Computed values

With DFT-HSE06, we obtain for Bi7MnV8O32 (P1) a theoretical E_gap of 3.18 eV.

Calculations on Mg2CdS3 (Fdd2) with DFT-HSE06 yield a theoretical E_gap of 3.57 eV.

Calculations on LuBi3O6 (R-3, rhombohedral) with DFT-HSE06 yield a theoretical E_gap of 3.41 eV.

Calculations on Ba7TiTa8O16N8 (Pm, monoclinic) with DFT-HSE06 yield a theoretical E_gap of 0.55 eV.

With DFT-r2SCAN, we obtain for Lu12Ta3TcO28 (C2) a theoretical E_gap of 0.90 eV.

With r2SCAN+U, we obtain for SmTiO3 (Pnma, orthorhombic) (remark: 4f levels left out) a theoretical E_gap of 1.10 eV.

Calculations on CsCl-type HfRh with DFT-r2SCAN yield a theoretical E_gap of 0.00 eV. In the lab, HfRh (phase not stated) shows a band gap of 0 eV (a metal, no gap).

Calculations on NaPb2BiO6 (R3, rhombohedral) with DFT-HSE06 yield a theoretical E_gap of 1.59 eV.